## AuCu2TaTe4 [Pma2]
DD-r2SCANH with spin-orbit coupling results
DD-r²SCANH direct–fundamental gap difference E_g,dir − E_g: 0.17 eV

## Ga2SeTe [R3m]
DD-r2SCANH with spin-orbit coupling results
DD-r²SCANH direct–fundamental gap difference E_g,dir − E_g: 0.00 eV